With PBEsol, we obtain for diffusion of the pair of substitutional Mg and a vacancy on Si sites along the coincidence interface of tetragonal MoSi2(110) with Ti-terminated TiN(111) (matched at 4:9 surface cells, rotated by 0.1°, TiN strained by 0.9% and 0.6%) (remark: the same calculation in r2SCAN missed its lab check; an idealized interface; may be too low, as the bulk's cell is small) a migration barrier in the easiest direction minus the bulk's, plus the segregation energy of -0.11 eV.
Calculations on diffusion of the Si vacancy along the coincidence interface of Si-terminated CoSi2(111) with Ru(0001) (matched at 7:13 surface cells, rotated by 5.2°, Ru strained by 2% and 2%) with RPBE (remark: the same calculation in r2SCAN missed its lab check; an idealized interface) yield a migration barrier in the easiest direction minus the bulk's, plus the segregation energy of -0.81 eV.